compound	case	theory	remark	result
reaction CH3OH* + O* → CH3O* + OH* on Mo(110) precovered with 6.2 O per nm²	in-plane cell area 1.12 nm²	harmonic transition-state theory on r2SCAN+rVV10//rev-vdW-DF2	the same calculation in rev-vdW-DF2 missed its lab check on clean surfaces' barriers	log10 of the forward rate constant in s⁻¹ (200 °C, per site at unit coverages) 9.9; log10 of the forward rate constant in s⁻¹ (300 °C, per site at unit coverages) 10.5; log10 of the forward rate constant in s⁻¹ (400 °C, per site at unit coverages) 10.8; log10 of the backward rate constant in s⁻¹ (300 °C, per site at unit coverages) 5.2
reaction AlH2(dmap)* → AlH(dmap)* + H* on Al/Cu-terminated θ-CuAl2(101)	dmap: 1-dimethylamino-2-propoxide	harmonic transition-state theory on optB88-vdW//rev-vdW-DF2	the same calculation in rev-vdW-DF2 missed its lab check on barriers; a bond is so stretched that an adsorbate may be little more than its pieces; the path may not begin at the reactant's pose	log10 of the forward rate constant in s⁻¹ (200 °C) 9.6; log10 of the forward rate constant in s⁻¹ (300 °C) 10.1; log10 of the forward rate constant in s⁻¹ (400 °C) 10.5
the reaction CH3CH* → CH3* + CH* on Si/Ti-terminated Ti5Si3(0001)	-	harmonic transition-state theory on RPBE//rev-vdW-DF2	the program warned about an electronic state	log10 of the forward rate constant in s⁻¹ (200 °C) 2.5; log10 of the forward rate constant in s⁻¹ (300 °C) 4.6; log10 of the forward rate constant in s⁻¹ (400 °C) 6.1; log10 of the backward rate constant in s⁻¹ (300 °C, per site at unit coverages) -2.5
CH3CCCCH2* ⟶ CH3CC* + CH2C* on Al/Rh-terminated RhAl(110) with an AlCl areal density of 4.9 per nm²	in-plane cell area 1.01 nm²	harmonic transition-state theory on RPBE//rev-vdW-DF2	an adsorbed state may be short-lived	log10 of the forward rate constant in s⁻¹ (200 °C) 4.4; log10 of the forward rate constant in s⁻¹ (300 °C) 6.2; log10 of the forward rate constant in s⁻¹ (400 °C) 7.4
reaction Al(N(CH3)2)3* → Al(N(CH3)2)2* + N(CH3)2* on Al/Ni-terminated NiAl(110) precovered with 2.4 dmap per nm²	1.64 nm² cell, dmap: 1-dimethylamino-2-propoxide	harmonic transition-state theory on rev-vdW-DF2	this method missed its lab check on clean surfaces' barriers; the surface itself rearranges; the layer rearranges into a higher form than its reference, and a lower one may exist; the layer has a lower arrangement that the search missed; may be too fast, as any rise to the separated fragments isn't counted	log10 of the forward rate constant in s⁻¹ (200 °C) 5.1; log10 of the forward rate constant in s⁻¹ (300 °C) 6.6; log10 of the forward rate constant in s⁻¹ (400 °C) 7.6
surface reaction Si2H6* → SiH3SiH2* + H* over Rh(111) at a Me-amd coverage of 2.5 per nm²	1.57 nm² cell, Me-amd: N,N'-dimethylacetamidinate	harmonic transition-state theory on optB88-vdW//rev-vdW-DF2	the same calculation in rev-vdW-DF2 missed its lab check on clean surfaces' barriers; it may split as it lands; the saddle has no imaginary mode on a rigid slab; the saddle is mainly another motion than the bond's breaking; further bonds break past the saddle	log10 of the forward rate constant in s⁻¹ (200 °C) 9.4; log10 of the forward rate constant in s⁻¹ (300 °C) 9.8; log10 of the forward rate constant in s⁻¹ (400 °C) 10.0
the reaction Ti(C6H6)2* → Ti(cyclo[CCHCHCHCHCH])(C6H6)* + H* on Si-terminated C54-TiSi2(111) precovered with 5.5 I per nm²	1.82 nm² cell	harmonic transition-state theory on optB88-vdW//rev-vdW-DF2	the same calculation in rev-vdW-DF2 missed its lab check on clean surfaces' barriers; the barrier may be too low, as DFT didn't follow the whole path; may be too fast, as any rise to the separated fragments isn't counted	log10 of the forward rate constant in s⁻¹ (200 °C) 3.8; log10 of the forward rate constant in s⁻¹ (300 °C) 5.3; log10 of the forward rate constant in s⁻¹ (400 °C) 6.3
reaction Al(CH3CH(CH2)CH3)2(CH3)* → Al(CH3CH(CH2)CH3)(CH3)* + CH3CH(CH2)CH3* on Al-terminated D023-ZrAl3(110)	-	harmonic transition-state theory on RPBE//rev-vdW-DF2	no saddle, as the path falls straight to the products	log10 of the forward rate constant in s⁻¹ (200 °C) 11.6; log10 of the forward rate constant in s⁻¹ (300 °C) 11.8; log10 of the forward rate constant in s⁻¹ (400 °C) 12.0; log10 of the backward rate constant in s⁻¹ (300 °C, per site at unit coverages) 7.7; log10 of the reaction probability per collision from the gas (300 °C) -8.6
reaction Al(N(CH3)2)I* → AlI* + N(CH3)2* on Al/Cu-terminated η2-CuAl(001) (axes b < c < a)	-	harmonic transition-state theory on RPBE//rev-vdW-DF2	a lower path, on which other bonds change too, may exist	log10 of the forward rate constant in s⁻¹ (200 °C) 2.9; log10 of the forward rate constant in s⁻¹ (300 °C) 4.8; log10 of the forward rate constant in s⁻¹ (400 °C) 6.1; log10 of the backward rate constant in s⁻¹ (300 °C, per site at unit coverages) 8.7
the reaction AlH3(N(CH3)3)* → AlH3* + N(CH3)3* on Al-terminated Al3Ta(110) precovered with 17.2 Al per nm²	1.4 nm² cell	harmonic transition-state theory on r2SCAN+rVV10//rev-vdW-DF2	the same calculation in rev-vdW-DF2 missed its lab check on clean surfaces' barriers; may be too fast, as any rise to the separated fragments isn't counted	log10 of the forward rate constant in s⁻¹ (200 °C) 2.6; log10 of the forward rate constant in s⁻¹ (300 °C) 4.5; log10 of the forward rate constant in s⁻¹ (400 °C) 5.8; log10 of the reaction probability per collision from the gas (300 °C) -4.6
the reaction Al(N(CH3)2)F2* → Al(N(CH3)2)F* + F* on Al/Ru-terminated RuAl(110)	-	harmonic transition-state theory on RPBE//rev-vdW-DF2	-	log10 of the forward rate constant in s⁻¹ (200 °C) 6.1; log10 of the forward rate constant in s⁻¹ (300 °C) 7.4; log10 of the forward rate constant in s⁻¹ (400 °C) 8.3; log10 of the backward rate constant in s⁻¹ (300 °C, per site at unit coverages) 11.8; log10 of the reaction probability per collision from the gas (300 °C) -1.7
reaction Ni(Me-amd)2* + H* → Ni(Me-amd)* + HMe-amd* on Ni/Si-terminated NiSi(010) (axes b < a < c)	HMe-amd: N,N'-dimethylacetamidine, Me-amd: N,N'-dimethylacetamidinate	harmonic transition-state theory on optB88-vdW//rev-vdW-DF2	the same calculation in rev-vdW-DF2 missed its lab check on barriers; the surface itself rearranges; only an estimate, as no saddle converged	log10 of the forward rate constant in s⁻¹ (200 °C, per site at unit coverages) 4.2; log10 of the forward rate constant in s⁻¹ (300 °C, per site at unit coverages) 5.8; log10 of the forward rate constant in s⁻¹ (400 °C, per site at unit coverages) 7.0; log10 of the backward rate constant in s⁻¹ (300 °C, per site at unit coverages) 1.5
SiH2I2* → SiHI2* + H* on the Ni-terminated (100) surface of δ-Ni2Si (b < a < c setting) with 2.9 PF3/nm² preadsorbed	in-plane cell area 1.05 nm²	harmonic transition-state theory on RPBE//rev-vdW-DF2	the layer rearranges into a higher form than its reference, and a lower one may exist; a pose with a barely broken bond is lower; an adsorbate has partly split; an adsorbed state may be short-lived; it may split as it lands	log10 of the forward rate constant in s⁻¹ (200 °C) 13.0; log10 of the forward rate constant in s⁻¹ (300 °C) 13.1; log10 of the forward rate constant in s⁻¹ (400 °C) 13.1
the reaction Si3H8* → SiH3SiH2* + SiH3* on Si-terminated PtSi(011) (axes b < a < c) precovered with 15.8 Si per nm²	1.58 nm² cell	harmonic transition-state theory on rev-vdW-DF2	this method missed its lab check on clean surfaces' barriers; the search may have missed a lower arrangement of the layer	log10 of the forward rate constant in s⁻¹ (200 °C) 1.8; log10 of the forward rate constant in s⁻¹ (300 °C) 3.6; log10 of the forward rate constant in s⁻¹ (400 °C) 4.9; log10 of the reaction probability per collision from the gas (300 °C) -8.2
reaction HfCpNCl2* → HfNCl2* + (Cp)* on Hf/N-terminated HfN(100)	-	harmonic transition-state theory on r2SCAN+rVV10//rev-vdW-DF2	the same calculation in rev-vdW-DF2 missed its lab check on barriers; the saddle is mainly another motion than the bond's breaking	log10 of the forward rate constant in s⁻¹ (200 °C) -6.6; log10 of the forward rate constant in s⁻¹ (300 °C) -3.0; log10 of the forward rate constant in s⁻¹ (400 °C) -0.4; log10 of the backward rate constant in s⁻¹ (300 °C, per site at unit coverages) -5.5
reaction Ir(EtCp)(chd)* → Ir(cyclo[CH2CHCHCHCHCH])(EtCp)* + H* on Ir(211) precovered with 7.7 NH per nm²	1.82 nm² cell, chd: 1,3-cyclohexadiene	harmonic transition-state theory on RPBE//rev-vdW-DF2	an adsorbate's ring lies on the surface, and has nearly left its metal; may be too fast, as any rise to the separated fragments isn't counted; the reactant is unbound in this method, so this means little	log10 of the forward rate constant in s⁻¹ (200 °C) 4.7; log10 of the forward rate constant in s⁻¹ (300 °C) 6.0; log10 of the forward rate constant in s⁻¹ (400 °C) 7.0
dissociation of adsorbed RhCl(CO)2 into adsorbed Rh(CO)2 and adsorbed Cl on the Si-terminated (011) surface of MnP-type RhSi (b < a < c setting) precovered with 12.6 H per nm²	in-plane cell area 1.58 nm²	harmonic transition-state theory on r2SCAN+rVV10//rev-vdW-DF2	the same calculation in rev-vdW-DF2 missed its lab check on clean surfaces' barriers; the layer rearranges into a higher form than its reference, and a lower one may exist; it may split as it lands; may be too fast, as any rise to the separated fragments isn't counted	log10 of the forward rate constant in s⁻¹ (200 °C) 6.9; log10 of the forward rate constant in s⁻¹ (300 °C) 7.9; log10 of the forward rate constant in s⁻¹ (400 °C) 8.5
H atom transfer from adsorbed CH3CHCH2 to the Si-terminated Mo5Si3(110) surface, leaving CH3CHCH*	-	harmonic transition-state theory on RPBE//rev-vdW-DF2	-	log10 of the forward rate constant in s⁻¹ (200 °C) 4.6; log10 of the forward rate constant in s⁻¹ (300 °C) 6.0; log10 of the forward rate constant in s⁻¹ (400 °C) 7.0; log10 of the backward rate constant in s⁻¹ (300 °C, per site at unit coverages) 7.5; log10 of the reaction probability per collision from the gas (300 °C) -6.1
the reaction CH3CH(CH2)CH3* → CH3C(CH2)CH3* + H* on Al-terminated Ni2Al3(10-11)	-	harmonic transition-state theory on r2SCAN+rVV10//rev-vdW-DF2	the same calculation in rev-vdW-DF2 missed its lab check on barriers; the barrier may be too low, as DFT didn't follow the whole path	log10 of the forward rate constant in s⁻¹ (200 °C) 4.0; log10 of the forward rate constant in s⁻¹ (300 °C) 5.6; log10 of the forward rate constant in s⁻¹ (400 °C) 6.7; log10 of the backward rate constant in s⁻¹ (300 °C, per site at unit coverages) 3.8
the reaction Ru(tmm)(CO)3* → Ru(tmm)(CO)2* + CO* on Ru(10-15) precovered with 2.4 tmm per nm²	1.69 nm² cell, tmm: trimethylenemethane	harmonic transition-state theory on optB88-vdW//rev-vdW-DF2	the same calculation in rev-vdW-DF2 missed its lab check on clean surfaces' barriers; a ligand is bound by another atom than usual; may be too fast, as any rise to the separated fragments isn't counted	log10 of the forward rate constant in s⁻¹ (200 °C) 12.8; log10 of the forward rate constant in s⁻¹ (300 °C) 12.9; log10 of the forward rate constant in s⁻¹ (400 °C) 12.9
MoCl4* → MoCl3* + Cl* on the Mo/Si-terminated (110) surface of tetragonal MoSi2	-	harmonic transition-state theory on rev-vdW-DF2	this method missed its lab check on barriers	log10 of the forward rate constant in s⁻¹ (200 °C) 6.2; log10 of the forward rate constant in s⁻¹ (300 °C) 7.4; log10 of the forward rate constant in s⁻¹ (400 °C) 8.3; log10 of the backward rate constant in s⁻¹ (300 °C, per site at unit coverages) 9.8; log10 of the reaction probability per collision from the gas (300 °C) 0.0
W(110) surface reaction step WCl6(s) + BH2(s) → WCl5(s) + BH2Cl(s), with (s) denoting an adsorbed surface species	-	harmonic transition-state theory on rev-vdW-DF2	this method missed its lab check on barriers; only an estimate, as no saddle converged; further bonds break past the saddle	log10 of the forward rate constant in s⁻¹ (200 °C, per site at unit coverages) 12.0; log10 of the forward rate constant in s⁻¹ (300 °C, per site at unit coverages) 12.1; log10 of the forward rate constant in s⁻¹ (400 °C, per site at unit coverages) 12.2; log10 of the backward rate constant in s⁻¹ (300 °C, per site at unit coverages) -13.7
decomposition of SiCl4* to SiCl3* + Cl* over silicon-terminated Mo3Si(110) with preadsorbed nitrogen (11.8 atoms/nm²)	in-plane cell area 1.35 nm²	harmonic transition-state theory on rev-vdW-DF2	this method missed its lab check on clean surfaces' barriers; the surface itself rearranges; the layer rearranges into a lower form than its reference; the layer has a lower arrangement that the search missed; counts from the reactant's rearranged layer; may include a further rebuilding of the surface	log10 of the forward rate constant in s⁻¹ (200 °C) 7.9; log10 of the forward rate constant in s⁻¹ (300 °C) 8.6; log10 of the forward rate constant in s⁻¹ (400 °C) 9.1
the reaction Si3H8* → SiH3SiH2* + SiH3* on Si-terminated NiSi2(111) precovered with 15.6 Si per nm²	1.15 nm² cell	harmonic transition-state theory on optB88-vdW//rev-vdW-DF2	the same calculation in rev-vdW-DF2 missed its lab check on clean surfaces' barriers	log10 of the forward rate constant in s⁻¹ (200 °C) 0.1; log10 of the forward rate constant in s⁻¹ (300 °C) 2.2; log10 of the forward rate constant in s⁻¹ (400 °C) 3.6; log10 of the reaction probability per collision from the gas (300 °C) -9.7
Si3H8* → SiH3SiH2SiH2* + H* on Co/Si-terminated CoSi(100) with 0.6 iPr-dad per nm²	1.56 nm² cell, iPr-dad: 1,4-diisopropyl-1,4-diazabutadiene	harmonic transition-state theory on optB88-vdW//rev-vdW-DF2	the same calculation in rev-vdW-DF2 missed its lab check on clean surfaces' barriers; an adsorbate has partly split; an adsorbed state may be short-lived; it may split as it lands	log10 of the forward rate constant in s⁻¹ (200 °C) 11.2; log10 of the forward rate constant in s⁻¹ (300 °C) 11.6; log10 of the forward rate constant in s⁻¹ (400 °C) 11.9
reaction NiCp(NO)* + H* → Ni(NO)* + CpH* on Ni(111)	-	harmonic transition-state theory on rev-vdW-DF2	this method missed its lab check on barriers; the path's real top is probably higher; only an estimate, as no saddle converged	log10 of the forward rate constant in s⁻¹ (200 °C, per site at unit coverages) 0.1; log10 of the forward rate constant in s⁻¹ (300 °C, per site at unit coverages) 2.3; log10 of the forward rate constant in s⁻¹ (400 °C, per site at unit coverages) 3.8